Computed values

Compound	Symmetry	System	Method	Result	measured
FeMo2	No. 164	P-3m1 order with 67% unlike pairs	PET-OMat-S (machine-learned potential)	relative energy taking the P-3m1 atomic ordering with 50% unlike-species pairs as zero 3.546 meV/atom	-
Nb2WCrN4	No. 42	-	optB88-vdW	magnetic moment per atom 0.16 μ_B/atom	-
Sc2LuAlO6	No. 187	-	HSE03	calculated bandgap 5.01 eV	-
BiMn2VO7	Cm	+1% biaxial strain in the (001) plane	DFT (PBE)	maximum first-shell Mn–neighbour separation r_max 2.151 Å; lattice strain perpendicular to the (001) planes -0.696 %	-
fluorite-type cobalt disilicide	-	-1% biaxial strain in the (001) plane	DFT (PBEsol)	mass density 5.136 g/cm^3; mean nearest-neighbour (NN) spacing 2.295 Å; smallest first-neighbour distance of silicon 2.295 Å; maximum first-shell Si–neighbour separation r_max 2.295 Å; lattice strain perpendicular to the (001) planes 1.267 %	unstrained CoSi2 (cubic, Fm-3m): density = 4.95 g/cm³
rutile hafnium dioxide	No. 136	-	CHGNet 0.3.0 (machine-learned potential)	softest optical mode frequency at q = 0 (negative if unstable) 81.28 cm^-1	-
Mg2Cd2CaZnSe6	No. 8	-	DFT (PBEsol)	static dielectric constant κ 8.9	-
Y2AgO4	No. 139	at 4 GPa	DFT (PBEsol)	cell parameter a 3.972 Å; c-axis lattice parameter 11.25 Å; mass density 6.543 g/cm^3; mean nearest-neighbour (NN) spacing 2.141 Å; smallest first-neighbour distance of yttrium 2.258 Å; maximum first-shell Y–neighbour separation r_max 2.258 Å	-
HfTa	No. 65	on the lattice of HfZr	MS2	calculated bandgap 0.00 eV	-
Cd2SeTe	No. 156	-	Stillinger-Weber (force field)	mean atomic volume 30.7 Å³/atom	-
WTiSSe3	No. 156	-4.5% biaxial strain in the (0001) plane	DFT (PBEsol)	calculated bandgap 0.00 eV	-
B2NP	P-3m1	-	rVV10	cell parameter a 2.637 Å; c-axis lattice parameter 14.50 Å; mass density 2.534 g/cm^3; mean nearest-neighbour (NN) spacing 1.665 Å	-